Calculations on a self-supporting (011)-cut sheet of orthorhombic HfO2 (polar space group Pmn2_1, No. 31) made up of 5 layers of cations (indexed on a 3.4 × 5.1 × 3.8 Å cell, with 4 H2O taken up on each face per 43 Å² cell, faces named by its polarization as cut) with PBEsol on r2SCAN+rVV10 geometries (remark: not checked against measurements; the film left that phase as it relaxed, and what it became depends on the search; some molecules are loosely bound and turn easily; sensitive to the arrangement of H) yield a difference in vacuum energy level, positively poled face minus negatively poled face of 0.90 eV.

With HSE06 on r2SCAN+rVV10 geometries, we obtain for a free-standing (001) slab of polar orthorhombic (Pca21) ZrO2 with 6 cation layers (c as the polar axis, each termination takes up 2 H2O per cell of area 27 Å², terminations named for their as-cleaved polarity) (remark: not checked against measurements; the film left that phase as it relaxed, and what it became depends on the search; sensitive to the arrangement of H) a difference in vacuum energy level, positively poled face minus negatively poled face of -0.35 eV.

With r2SCAN on r2SCAN+rVV10 geometries, we obtain for a free-standing (011) slab of polar orthorhombic (Pca21) Hf0.5Zr0.5O2 with 8 cation layers (polar axis c, Hf and Zr in alternate planes, at +1.5% biaxial strain, with 1 × (OH⁻ added on the positive face and H⁺ added on the negative face) per 39 Å² cell) (remark: not checked against measurements; sensitive to the arrangement of H) a difference in vacuum energy level, positively poled face minus negatively poled face of 1.46 eV.